Simulation summary

## SiO2 layer on the 4H-SiC(11-20) surface, Si vacancy (charge -3; spin moment 1 μB; 5.3 Å into the 4H-SiC from the interface; nearest its centre are C at 2.0 Å, C at 2.0 Å and C at 2.1 Å) in a stack
PBEsol on HSE06 geometries results
remark: atoms' shifts narrowly missed their lab check; one small model of the interface
initial-state C 1s BE shift due to the defect for the atom with the lower of 2 distinct values 2.0 Å from its center: -2.58 eV
defect-induced chemical shift of the carbon 1s binding energy (initial state, one atom, higher-valued of 2 environments at 2.0 Å from the defect centre): -2.46 eV
initial-state C 1s BE shift due to the defect for the atom with the lower of 2 distinct values 2.1 Å from its center: -2.65 eV
defect-induced chemical shift of the carbon 1s binding energy (initial state, one atom, higher-valued of 2 environments at 2.1 Å from the defect centre): -1.21 eV
defect-induced Si 2p XPS binding energy shift in the initial-state approximation, averaged over 7 atoms located 3.0 Å from the center of the defect: -1.43 eV
change in Si 2p binding energy on introducing the defect (initial-state model, single-atom value, 3rd highest among 3 kinds of site 3.1 Å from the defect centre): -1.65 eV